Computed values

gaseous As(OiPr)2, name: diisopropoxoarsenic
functional: ωB97M-V//ωB97X-D3(BJ)
remark: not checked against measurements
adiabatic ionisation potential (AIP): 6.57 eV

gaseous NiPr2, name: diisopropylaminyl radical
functional: B2GP-PLYP-D3(BJ)//ωB97X-D3(BJ)
remark: not checked against measurements
adiabatic IE with rearrangement upon ionization: 4.59 eV

gaseous PtCp2, name: bis(cyclopentadienyl)platinum
functional: PBE0-D3(BJ)//ωB97X-D3(BJ)
adiabatic ionisation potential (AIP): 5.90 eV

gaseous PtMe2(NH2), name: amidodimethylplatinum
functional: ωB97M-V//ωB97X-D3(BJ)
remark: not checked against measurements
adiabatic ionisation potential (AIP): 7.36 eV